{"compound": "cubic PtAl₂", "space_group": "Fm3̄m, cubic", "system": "C1 (fluorite) structure, balanced biaxial tensile strain in (100), out-of-plane lattice spacing relaxed", "method": "DFT-r2SCAN", "remark": "past the first instability in r2SCAN", "mean in-plane true stress σ_∥ (biaxial ε = 12%) [GPa]": 18.5, "mean in-plane true stress σ_∥ (biaxial ε = 14%) [GPa]": 20.1, "mean in-plane true stress σ_∥ (biaxial ε = 16%) [GPa]": 21.5, "mean in-plane true stress σ_∥ (biaxial ε = 18%) [GPa]": 22.6, "mean in-plane true stress σ_∥ (biaxial ε = 20%) [GPa]": 23.4, "mean in-plane true stress σ_∥ (biaxial ε = 22%) [GPa]": 23.8}